Simulation summary

Ba3Pt4Al4 (space group Cmcm) | r2SCAN | one-dimensional r.m.s. amplitude of vibration of barium atoms at 0 K 0.046 Å | one-dimensional r.m.s. amplitude of vibration of platinum atoms at 0 K 0.037 Å | one-dimensional r.m.s. amplitude of vibration of aluminum atoms at 0 K 0.053 Å